Formula & Space group & Case & Method & Remark & Result & lab value \\
\hline
YScAlN3 & P3m1 & neutral Al vacancy, 24-atom cell & PBE & - & mean outward shift of the defect site's first shell of neighbours 0.143 Å; largest shift of a host atom 0.161 Å & - \\
GeSi2 & P1 & Sb substituting for Ge (next to 1 Ge and 3 Si), 1 in 8 & PET-OMat-S (machine-learned potential) & - & substitution energy 0.85 eV & - \\
CuAl3 & R-3m & - & PBE & doubtful & mean Fermi velocity 10.17 10⁵ m/s & - \\
CdZn3S2Se2 & Cmm2 & neutral zinc on the cadmium site, supercell size: 32 atoms, reference: pure elements & RPBE & doubtful: it includes the strain energy of another functional's geometry & defect formation energy -0.70 eV & - \\
Ga3AsN2(010) slab & Cmc2_1 & film 8.9 angstroms in thickness & LDA & - & electron affinity 4.20 eV & - \\
Ni3Sn4(110) slab & C2/m & film 7.6 angstroms in thickness & LDA & doubtful: it includes the strain energy of another functional's geometry & surface energy 1.38 J/m2 & - \\
TlGaSSe & - & free-standing 2D crystal & PBEsol & doubtful & ionization energy 5.32 eV & - \\
Ge2Sc2Te5 & Cm & - & PBE & - & energy of formation -0.68 eV/atom & - \\
SiO2(010) slab & Cc & film 8.8 angstroms in thickness & RPBE & - & electron affinity 4.28 eV & SiO2 (amorphous): electron affinity = 0.9 eV (298 K) \\
InGaAlSb3 & Cm & - & PBEsol & - & shortest distance between two atoms 2.644 Å & - \\
ordered Ag3In0.5Ga0.5 & P4/mmm & - & PBEsol & - & volume 16.9 Å³/atom & - \\
HfSSe & P-6m2 & arsenic at the selenium position, site fraction 1/8 & PBE & doubtful & density of states within about 0.4 eV of the Fermi level 0.301 states/eV per atom & - \\